DFT results

Compound & Case & Functional & Remark & Direction-averaged optical permittivity \\
\hline
Ta,N-codoped monoclinic ZrO$_{2}$ (P21/c) with Ta on 6.25% of cation sites and N on 3.12% of anion sites & cell and ions relaxed to zero stress, single Zr$_{30}$Ta$_{2}$O$_{62}$N$_{2}$ SQS cell & GGA-PBEsol & not checked against measurements & 5.48 \\